Relaxed structures from a DFT study of the reaction Ga(C2H5)3(g) → Ga(C2H5)2* + C2H5* (dissociative adsorption) at two bonded surface atoms (bare Ge and bare Ge) on otherwise H-covered Ge(110)

They can include metastable forms and reference structures, such as a clean host or a free molecule. Learned potentials proposed many of the starting structures, and made any amorphous part.

A slab (C6GaGe60H37), relaxed in r2SCAN+rVV10 with the first 24 atoms held:
104
Lattice="12.0007 0 0 0 11.3144 0 0 0 27.5" pbc="T T F"
H 0 0.889 6
H 4 0.889 6
H 8.001 0.889 6
H 2 3.354 6
H 6 3.354 6
H 10.001 3.354 6
H 0 6.546 6
H 4 6.546 6
H 8.001 6.546 6
H 2 9.011 6
H 6 9.011 6
H 10.001 9.011 6
Ge 0 0 7.257
Ge 4 0 7.257
Ge 8.001 0 7.257
Ge 2 4.243 7.257
Ge 6 4.243 7.257
Ge 10.001 4.243 7.257
Ge 0 5.657 7.257
Ge 4 5.657 7.257
Ge 8.001 5.657 7.257
Ge 2 9.9 7.257
Ge 6 9.9 7.257
Ge 10.001 9.9 7.257
Ge 4.007 1.414 9.237
Ge 7.996 1.413 9.24
Ge 11.997 1.416 9.236
Ge 2.002 2.819 9.232
Ge 6.001 2.832 9.234
Ge 9.998 2.828 9.237
Ge 0.002 7.077 9.23
Ge 4.003 7.072 9.245
Ge 8.002 7.074 9.236
Ge 2.004 8.484 9.232
Ge 6.003 8.485 9.238
Ge 10.001 8.488 9.239
Ge 0.007 0.004 11.229
Ge 7.997 0.004 11.24
Ge 6.001 4.245 11.223
Ge 9.994 4.248 11.224
Ge 2.009 4.261 11.213
Ge 7.997 5.667 11.231
Ge 11.997 5.661 11.221
Ge 2.009 9.904 11.214
Ge 6.001 9.885 11.24
Ge 10.002 9.906 11.23
Ge 4.011 11.313 11.228
Ge 4.009 5.672 11.259
Ge 4.038 1.404 13.226
Ge 7.993 1.424 13.233
Ge 11.988 1.423 13.224
Ge 2.022 2.796 13.212
Ge 9.999 2.838 13.217
Ge 6.006 2.86 13.227
Ge -0.001 7.104 13.19
Ge 7.998 7.061 13.239
Ge 2.009 8.498 13.205
Ge 5.993 8.471 13.244
Ge 9.981 8.498 13.227
Ge 3.977 7.043 13.3
Ge 2.179 4.572 14.859
Ge 5.946 4.301 15.188
Ge 10.019 4.261 15.192
Ge 0.025 5.649 15.173
Ge 8 5.623 15.209
Ge 1.986 9.924 15.17
Ge 5.999 9.906 15.215
Ge 9.997 9.926 15.202
Ge 3.998 11.29 15.205
Ge 7.992 11.304 15.205
Ge 11.997 11.311 15.192
Ge 4.087 5.899 15.55
H 0.009 0.903 16.439
H 3.984 0.886 16.448
H 6.016 3.331 16.385
H 10.059 3.368 16.445
H 8.032 6.543 16.443
H 0.092 6.566 16.407
H 1.953 9.002 16.392
H 7.995 0.885 16.458
H 6.006 9.011 16.469
H 10.01 9.027 16.452
H 2.617 3.435 16.901
H 3.6 8.809 17.848
C 2.64 3.473 18.01
H 6.07 4.879 18.178
H 1.45 5.267 18.233
Ga 3.842 6.268 18.2
H 1.185 7.982 18.223
H 1.871 2.765 18.336
H 3.616 3.065 18.288
H 6.384 6.593 18.394
C 2.429 4.882 18.536
C 5.715 5.778 18.687
C 3.322 8.131 18.662
C 1.849 8.302 19.033
H 1.589 9.339 19.271
H 3.957 8.424 19.507
H 2.4 4.847 19.634
H 1.587 7.695 19.903
C 5.765 5.571 20.205
H 5.14 4.729 20.514
H 6.779 5.366 20.562
H 5.407 6.451 20.746

A slab (C6GaGe60H37), relaxed in r2SCAN+rVV10 with the first 24 atoms held:
104
Lattice="12.0007 0 0 0 11.3144 0 0 0 27.5" pbc="T T F"
H 0 0.889 6
H 4 0.889 6
H 8.001 0.889 6
H 2 3.354 6
H 6 3.354 6
H 10.001 3.354 6
H 0 6.546 6
H 4 6.546 6
H 8.001 6.546 6
H 2 9.011 6
H 6 9.011 6
H 10.001 9.011 6
Ge 0 0 7.257
Ge 4 0 7.257
Ge 8.001 0 7.257
Ge 2 4.243 7.257
Ge 6 4.243 7.257
Ge 10.001 4.243 7.257
Ge 0 5.657 7.257
Ge 4 5.657 7.257
Ge 8.001 5.657 7.257
Ge 2 9.9 7.257
Ge 6 9.9 7.257
Ge 10.001 9.9 7.257
Ge 4.007 1.413 9.237
Ge 7.995 1.411 9.241
Ge 11.997 1.415 9.235
Ge 2.001 2.818 9.23
Ge 6 2.832 9.234
Ge 9.997 2.827 9.237
Ge 0.001 7.078 9.231
Ge 4.002 7.072 9.246
Ge 8.002 7.075 9.235
Ge 2.004 8.485 9.232
Ge 6.002 8.485 9.239
Ge 10 8.489 9.239
Ge 0.008 0.005 11.229
Ge 4.01 0 11.229
Ge 7.995 0.003 11.243
Ge 6.001 4.247 11.222
Ge 9.994 4.249 11.222
Ge 2.009 4.263 11.208
Ge 7.997 5.668 11.229
Ge 11.996 5.662 11.223
Ge 2.009 9.903 11.215
Ge 5.996 9.881 11.243
Ge 10.002 9.908 11.23
Ge 4.008 5.673 11.262
Ge 4.039 1.411 13.224
Ge 7.992 1.426 13.233
Ge 11.991 1.427 13.221
Ge 2.024 2.803 13.21
Ge 10.001 2.837 13.214
Ge 6.007 2.866 13.226
Ge 7.999 7.061 13.236
Ge 11.997 7.107 13.191
Ge 2.006 8.5 13.209
Ge 5.989 8.465 13.249
Ge 9.978 8.502 13.227
Ge 3.966 7.034 13.311
Ge 2.179 4.578 14.856
Ge 11.999 0.001 15.189
Ge 5.95 4.308 15.187
Ge 10.023 4.259 15.187
Ge 0.028 5.649 15.174
Ge 8.009 5.624 15.204
Ge 1.988 9.929 15.171
Ge 5.996 9.907 15.212
Ge 9.997 9.932 15.2
Ge 3.999 11.295 15.199
Ge 7.99 11.306 15.204
Ge 4.082 5.892 15.581
H 0.008 0.909 16.434
H 3.994 0.884 16.445
H 6.029 3.33 16.376
H 10.059 3.369 16.442
H 8.056 6.545 16.436
H 0.098 6.56 16.413
H 1.96 9.017 16.4
H 10.01 9.032 16.449
H 7.989 0.886 16.458
H 5.998 9.02 16.471
H 3.252 3.264 17.02
H 6.367 6.985 17.873
C 3.29 3.306 18.119
H 6.633 4.482 18.217
H 1.882 7.937 18.227
Ga 3.907 6.327 18.252
H 3.377 8.863 18.254
H 4.319 3.068 18.396
H 1.815 4.871 18.365
H 2.653 2.49 18.477
C 2.854 4.666 18.648
C 5.851 6.465 18.686
C 2.882 7.979 18.669
C 6.588 5.181 19.056
H 7.619 5.37 19.372
H 5.877 7.164 19.532
H 2.858 4.641 19.747
H 6.091 4.654 19.875
C 2.769 8.11 20.193
H 2.226 9.011 20.493
H 2.242 7.258 20.631
H 3.753 8.156 20.668

A slab (C6GaGe60H37), relaxed in r2SCAN+rVV10 with the first 24 atoms held:
104
Lattice="12.0007 0 0 0 11.3144 0 0 0 27.5" pbc="T T F"
H 0 0.889 6
H 4 0.889 6
H 8.001 0.889 6
H 2 3.354 6
H 6 3.354 6
H 10.001 3.354 6
H 0 6.546 6
H 4 6.546 6
H 8.001 6.546 6
H 2 9.011 6
H 6 9.011 6
H 10.001 9.011 6
Ge 0 0 7.257
Ge 4 0 7.257
Ge 8.001 0 7.257
Ge 2 4.243 7.257
Ge 6 4.243 7.257
Ge 10.001 4.243 7.257
Ge 0 5.657 7.257
Ge 4 5.657 7.257
Ge 8.001 5.657 7.257
Ge 2 9.9 7.257
Ge 6 9.9 7.257
Ge 10.001 9.9 7.257
Ge 4.005 1.413 9.237
Ge 7.992 1.411 9.24
Ge 11.999 1.413 9.237
Ge 2.001 2.818 9.23
Ge 5.998 2.833 9.236
Ge 9.997 2.824 9.236
Ge 0.002 7.081 9.224
Ge 4.001 7.071 9.249
Ge 8.002 7.075 9.235
Ge 2.005 8.487 9.238
Ge 6 8.484 9.235
Ge 10.001 8.491 9.239
Ge 0.012 0.007 11.236
Ge 4.007 0.004 11.233
Ge 7.989 0.001 11.24
Ge 5.999 4.246 11.226
Ge 9.998 4.247 11.22
Ge 2.009 4.258 11.209
Ge 7.999 5.663 11.226
Ge 11.999 5.662 11.208
Ge 2.012 9.901 11.23
Ge 5.988 9.878 11.237
Ge 10.001 9.915 11.227
Ge 4.005 5.67 11.267
Ge -0.001 1.427 13.233
Ge 4.034 1.412 13.232
Ge 7.995 1.432 13.225
Ge 2.027 2.821 13.229
Ge 10.004 2.836 13.211
Ge 6.006 2.865 13.233
Ge 7.996 7.064 13.226
Ge 11.991 7.111 13.165
Ge 2.008 8.491 13.227
Ge 5.98 8.456 13.238
Ge 9.976 8.504 13.217
Ge 3.958 7.008 13.334
Ge 2.177 4.6 14.884
Ge 0.014 5.668 15.144
Ge 5.961 4.295 15.205
Ge 10.021 4.265 15.176
Ge 8.007 5.631 15.194
Ge 1.998 9.915 15.203
Ge 6.016 9.91 15.187
Ge 10 9.926 15.195
Ge 0.004 11.305 15.2
Ge 4.01 11.288 15.206
Ge 8.001 11.312 15.189
Ge 4.095 5.879 15.644
H 0.025 6.615 16.35
H 0.002 0.898 16.446
H 4.009 0.886 16.449
H 7.991 0.883 16.449
H 6.089 3.318 16.389
H 10.067 3.385 16.438
H 8.044 6.559 16.424
H 1.986 9.01 16.448
H 6.059 9.009 16.425
H 9.999 9.027 16.445
H 4.237 8.842 17.748
H 4.446 3.962 18.139
H 6.72 5.217 18.071
H 1.367 5.343 18.125
H 1.244 7.095 18.107
Ga 3.731 6.421 18.343
H 6.574 7.907 18.351
C 1.761 6.256 18.583
C 4.436 8.255 18.651
C 4.726 4.758 18.839
C 6.243 4.841 18.981
C 5.9 8.388 19.066
H 6.694 3.867 19.201
H 6.214 9.434 19.155
H 3.788 8.693 19.421
H 4.278 4.461 19.796
H 6.531 5.521 19.784
H 6.082 7.914 20.033
C 1.469 6.251 20.088
H 0.397 6.203 20.305
H 1.935 5.396 20.586
H 1.852 7.152 20.576
